DFT-PBEsol predicts that NiAg (P4/mmm) has a ρλ product along [001] of 8.733 10⁻¹⁶ Ω m² and a mixing energy relative to Ni and Ag in the Fm-3m structure of 276.8 meV per atom. DFT-PBEsol gives TiNi (P4/mmm) a ρλ product along [001] of 4.931 10⁻¹⁶ Ω m². DFT-PBEsol predicts that LiCa (P4/mmm) has a ρλ product along [001] of 11.03 10⁻¹⁶ Ω m². r2SCAN+rVV10 gives ZrAl (P4/mmm) a ρλ product along [001] of 12.87 10⁻¹⁶ Ω m². DFT-r2SCAN predicts that IrPt (P4/mmm) has a ρλ product along [001] of 3.654 10⁻¹⁶ Ω m². DFT (LDA) predicts that IrPd (P4/mmm) has a ρλ product along [001] of 4.866 10⁻¹⁶ Ω m². DFT-PBEsol predicts that α-MoB2 has a ρλ product along [001] of 4.558 10⁻¹⁶ Ω m². LAK predicts that AlAg (P4/mmm) has a ρλ product along [001] of 9.383 10⁻¹⁶ Ω m². DFT-PBE predicts that AlNi (P4/mmm) has a ρλ product along [001] of 7.315 10⁻¹⁶ Ω m². DFT-PBEsol predicts that L10 PdPt (P4/mmm) has a ρλ product along [001] of 4.242 10⁻¹⁶ Ω m². DFT-PBEsol gives LiAg (P4/mmm) a ρλ product along [001] of 9.562 10⁻¹⁶ Ω m². DFT-PBE gives Mo2Au (P-3m1) a ρλ product along [001] of 5.931 10⁻¹⁶ Ω m². DFT-PBE gives Ir2RhAl3 (P-3m1) a ρλ product along [001] of 19.74 10⁻¹⁶ Ω m² and a formation energy referenced to the Pm-3m phases of IrAl and RhAl of -1.803 meV per atom. DFT-PBEsol gives hcp Zn (P6_3/mmc) a ρλ product along [001] of 7.396 10⁻¹⁶ Ω m². DFT-PBE gives hcp Ti a ρλ product along [001] of 10.19 10⁻¹⁶ Ω m². DFT-PBEsol predicts that AlCu (P4/mmm) has a ρλ product along [001] of 6.515 10⁻¹⁶ Ω m². DFT-PBEsol gives AlB2-type LuB2 (P6/mmm) a ρλ product along [001] of 11.51 10⁻¹⁶ Ω m².